Calculated properties

N vacancy near the interface of pseudomorphic Al0.5Ga0.5N on GaN(0001), 6.1 Å into the Al0.5Ga0.5N from interface 1, the Ga face, (0001), of GaN against Al0.5Ga0.5N, at a site bonded to 2 Al + 2 Ga
functional: TASK
remark: one site in one model; the same calculation in HSE06 missed its lab check
energy of the +1/0 transition level relative to the valence-band edge of GaN: 2.89 eV

O diffusion along the coincidence interface of Cu(111) with Al-terminated α-Al2O3(0001), matched at 13:4 surface cells, rotated by 13.9°, Al2O3 strained by -4.2% and -4.2%
functional: r2SCAN
remark: this method missed its lab check; an idealized interface; the cell's two interfaces act on each other across the thin layer
diffusion barrier of interstitial O along [-101]: 2.02 eV
diffusion barrier of interstitial O along [1-21]: 2.02 eV

gaseous acetaldehyde (MeCHO), C atom (bonded to H, O and C), isolated molecule
functional: CCSD(T) with a fixed core hole on r²SCAN+rVV10 geometries
XPS chemical shift of C 1s vs. C bonded to 4 H in CH4(g): 3.23 eV

OH-terminated α-cristobalite SiO2(101) bearing 4.9 single Si–OH groups per square nanometer, intact adsorbed ZrCp(NMe2)3, coverage 0.61 per nm²
functional: r²SCAN on r²SCAN+rVV10 geometries
remark: at best metastable, as a reacted form is lower
ΔE_vac (adsorbate-covered minus adsorbate-free surface): -1.02 eV

amorphous GaZnO_x (Ga/Zn = 1/2), O atom (bonded to 2 Ga and 2 Zn; 2.75 Å from the defect) at an O vacancy (charge 0; the missing O was bonded to 1 Ga and 2 Zn; nearest metals Ga at 1.5 Å, Zn at 1.5 Å, Zn at 1.9 Å, Ga at 3.0 Å and Zn at 3.3 Å)
functional: LAK on r²SCAN geometries
remark: such values missed their lab check; a learned potential made the glass
¹⁷O QCC (C_Q): 2.62 MHz

first transition state in the aqueous cleavage of the Ge-O bond of Ge(OH)F2-OSiH3 (a cluster model of SiGe's oxide) by H3PO4, 3 further explicit waters, etchant at 1 mol/L, associative path; at this point: Ge-O forms and H transfer
functional: ωB97M-V/SMD//B3LYP-D4
Wiberg bond index of the Ge–O bond to the leaving group: 0.76
IAO charge on the central Ge atom: 1.85 e
charge of the departing O atom in the intrinsic atomic orbital basis: -0.97 e
Wiberg index of the developing Ge···O bond: 0.25

CH3CH2OH on the TMM-covered Ru(0001) surface (2.9 TMM nm⁻²), 1.02 nm² cell, tmm: trimethylenemethane
functional: optB88-vdW//rev-vdW-DF2
remark: the same calculation in rev-vdW-DF2 missed its lab check on clean surfaces; it binds differently on the clean surface
shift in adsorption energy vs. the clean surface (positive if weaker): 0.47 eV

pristine rhodium (111) substrate, surface Rh atom (bonded to 9 Rh, and to 2 C of the adsorbate; 0.1 Å above the adsorbate-free surface's top heavy atom) beside intact adsorbed HfCp(NMe2)3, coverage 1.01 per nm²
functional: r²SCAN on r²SCAN+rVV10 geometries
remark: partly dissociated, with a bond stretched by over 18%
ground-state Bader charge of Rh: 0.07 e
Bader charge on Rh in the core-hole state, including the charge of the hole: -0.06 e

SiO2/Si3N4 interface, O atom (bonded to 2 Si at 1.60 to 1.61 Å with an angle of 130°; 5.0 Å from the defect's centre; 1.5 Å into the amorphous SiO2 from the interface) at an O vacancy (charge 0; 5.1 Å into the amorphous SiO2 from the interface) in a stack
functional: r²SCAN ΔSCF on HSE06 geometries
remark: atoms' shifts narrowly missed their lab check; one small model of the interface
O 1s core-level shift relative to the same atom in the defect-free structure: -0.07 eV

unfunctionalized ZrN(100), ordered monolayer of the phosphonic acid C12H27O3P (R-PO(OH)2 → RPO3H* + ½ H2, R = dodecyl)
functional: optB88-vdW on rev-vdW-DF2 geometries
remark: this kind of calculation missed its lab check
optimal packing density among 3.18, 3.82 and 4.77 (lowest energy per molecule): 3.82 molecules/nm²

HZO (HfZrO4) [Pc], complex of a Si-on-Hf substitution and a vacant O site (Si_Hf–Va_O), on the O site with 2 Hf + 1 Zr neighbours at a mean 2.11 Å, net spin 0 μB at charge 0 and 1 μB at charge -1, in a metastable form at charge 0
functional: DD-r²SCAN
remark: such values missed their lab check
Franck–Condon relaxation energy in charge state 0 after a vertical transition from charge state -1: 1.07 eV
Franck–Condon relaxation energy in charge state -1 after a vertical transition from charge state 0: 1.12 eV

amorphous GaZnO_x (Ga/Zn = 5/1), Ga atom (bonded to 5 O at 1.88 to 2.05 Å), defect-free, quenched sample 7
functional: LAK on r²SCAN geometries
remark: such values missed their lab check; a learned potential made the glass
⁷¹Ga quadrupole coupling C_Q (eQV_zz/h): 18.8 MHz

CO/Ni2Al3(10-11) adlayer system with Al termination, 1.21 nm² cell
functional: r²SCAN+rVV10//rev-vdW-DF2
remark: not checked against measurements; lies above a mixture of thinner and denser layers in rev-vdW-DF2
E_ads per adsorbate at 8.3 nm⁻² (average, negative = bound): -0.95 eV

bare θ-TaN(0001), ending in Ta, ordered monolayer of the amine C12H27N (R-NH2 → RNH2*, R = dodecyl), 3.84 molecules per nm², 2 per cell
functional: optB88-vdW on rev-vdW-DF2 geometries
remark: not checked against measurements; noisy by about 0.05 eV
bare-substrate work function: 5.26 eV

(10-14)-oriented MnCl2 surface, reaction Mn(CH3CN)* + CH3CN(g) → Mn(CH3CN)2* at a top Mn atom (originally bonded to 5 Cl), 1.58 nm² cell
functional: ωB97M-V//r²SCAN+rVV10
remark: not checked against measurements; a state may be metastable
reaction energy of the ligand uptake step: -0.59 eV

the gas-phase oxidative addition RhCl3 + H2S → RhH(SH)Cl3
functional: CCSD(T)//ωB97X-D3(BJ)
remark: the same calculation in ωB97M-V missed its lab check on transition metals' reaction enthalpies; a ground state's spin is unsure; a species has a lower, rearranged form
ΔH_rxn at 298 K: 0.6 kJ/mol

polar Pca2₁ HfO2 with cation-site fractions of 6.25% Mg and 12.5% Nb, stress-free, one quasi-random Hf26Nb4Mg2O64 cell
functional: r²SCAN+rVV10
calculated density: 9.642 g/cc
effective polar vibrational mode frequency: 303 1/cm

clean (110)-oriented GaAs surface, C atom (bonded to 3 H and N; one of 8 alike) of intact adsorbed Hf(NMe2)4, coverage 0.74 per nm²
functional: r²SCAN ΔSCF on r²SCAN+rVV10 geometries
remark: its lab check passed, but had no case like this
C 1s binding energy (referenced to the vacuum level of the adsorbate-free surface, calibrated to one measured line): 290.77 eV

a single Si adatom on bare TaC(100)
functional: r²SCAN+rVV10
remark: not checked against measurements
energy change on adsorbing an isolated atom on the surface (negative if bound): -4.729 eV

amorphous InZnO_x (In/Zn = 1/2), O atom (bonded to 1 In and 4 Zn; to 1 In and 3 Zn without the defect; 3.80 Å from the defect) at an O vacancy (charge +2; the missing O was bonded to 2 In and 2 Zn; nearest metals In at 2.4 Å, Zn at 2.5 Å, Zn at 2.7 Å, In at 2.8 Å and Zn at 2.9 Å)
functional: r2SCAN
remark: not checked against measurements; a learned potential made the glass; includes a lasting rearrangement of the glass; without the cell's charged background, about 0.2 eV higher per unit of positive charge; with the core hole its sign may differ
initial-state O 1s core-level binding energy shift relative to the O average in the defect-free film: 0.32 eV
change in the atom's initial-state O 1s binding energy on introducing the defect: 0.54 eV

amorphous-state HfOF2, ligand transfer F* + HCl → Cl* + HF, which hands Cl to a top Hf atom (originally bonded to 6 F), 1.39 nm² cell
functional: transition-state theory on RPBE//r²SCAN+rVV10
remark: r2SCAN+rVV10 missed its lab check on barriers; one site of one small amorphous model; the barrier may be largely the molecule's release from another site
log10 of the reaction rate per free site (s⁻¹) from the gas at 1 Torr and 150 °C: -3.8
log10 of the reaction rate per free site (s⁻¹) from the gas at 1 Torr and 250 °C: -2.6
log10 of the reaction rate per free site (s⁻¹) from the gas at 1 Torr and 350 °C: -1.8

titanium nitride (TiN) [Fm-3m], vacancy-assisted Cd migration, on Ti's site, paired with a vacancy of Ti, rich limits set by the pure elements or spontaneous vacancies, ignoring other compounds
functional: PBEsol on r²SCAN geometries
remark: the same calculation in r2SCAN missed its lab check; diffusion in real samples may be far faster
Q with thermal equilibrium vacancies (Ti-rich limit): 6.17 eV
Q with thermal equilibrium vacancies (N-rich limit): 3.64 eV

GeO2 with an amorphous structure, reaction Ge-O + HBr → Ge-Br + H-O of one molecule with one Ge-O bond, at one 1.75 Å bond picked for a low transition state, with the attacked Ge bonded to 4 O, and the leaving O to 2 Ge at an angle of 127° to the bond, with the molecule beside it, before it reacts
functional: r²SCAN+rVV10
remark: a learned potential made the glass
distance of the departing oxygen atom from the attacked germanium atom: 1.75 Å
Ge···Br separation of the attacked centre and the guest molecule's Br: 5.11 Å
distance between the attacking molecule's bromine and the transferring hydrogen: 1.44 Å
d(O_leaving–H_transferred): 2.84 Å

gaseous CoCp(CO)(SMe2), name: carbonyl(cyclopentadienyl)(dimethyl sulfide)cobalt
functional: r²SCAN-D4//ωB97X-D3(BJ)
remark: not checked against measurements; the double hybrid and the other functionals disagree; a ground state's spin is unsure
vertical ionization energy: 6.29 eV
adiabatic ionization energy: 6.09 eV
adiabatic electron affinity for forming the anion as weakly bound fragments: 0.32 eV